Calculated properties

1. C$_2$GaV (space group P6$_3$mc): PET-MAD-S 1.6 (machine-learned potential) (remark: without LO-TO splitting) highest Γ-point phonon frequency 852 cm-1
2. Bi$_2$NiPd (space group P-3m1): DFT-PBE (remark: without LO-TO splitting) highest Γ-point phonon frequency 185 cm-1
3. yttrium niobate (YNbO$_4$) (space group P2$_1$): DFT-PBEsol (remark: without LO-TO splitting) highest Γ-point phonon frequency 756 cm-1; vs expt.: YNbO4 (M fergusonite (monoclinic), C2/c): highest zone-centre phonon 815 cm⁻¹ (powder, Raman-active modes only, Raman spectroscopy)
4. HfO$_6$RuSr$_2$ (space group I4/m): DFT-PBEsol (remark: without LO-TO splitting) highest Γ-point phonon frequency 814 cm-1
5. Co3Au (space group Pm-3m): DFT-PBEsol (remark: without LO-TO splitting) highest Γ-point phonon frequency 238 cm-1
6. CoCu$_3$ (space group Fm-3m): PET-OMat-S (machine-learned potential) (remark: without LO-TO splitting) highest Γ-point phonon frequency 246 cm-1
7. HgSeTeZn (space group P3m1): PET-OMAD-S (machine-learned potential) (remark: without LO-TO splitting) highest Γ-point phonon frequency 205 cm-1
8. PdPtSi$_2$ (space group Pmc2$_1$): PET-OMat-S (machine-learned potential) (remark: without LO-TO splitting) highest Γ-point phonon frequency 389 cm-1
9. MoSi$_4$W (space group Cmmm): DFT-PBEsol (remark: without LO-TO splitting) highest Γ-point phonon frequency 442 cm-1
10. PbSe$_5$Sn$_4$ (space group I4/mmm): MACE-MPA-0 (machine-learned potential) (remark: without LO-TO splitting) highest Γ-point phonon frequency 153 cm-1
11. ZrTiSi2 (space group Pmc21): DFT-PBE (remark: without LO-TO splitting) highest Γ-point phonon frequency 422 cm-1
12. Sb4Se3Te3 (space group C2/m): PET-OMAD-S+D3(BJ) (machine-learned potential) (remark: without LO-TO splitting) highest Γ-point phonon frequency 184 cm-1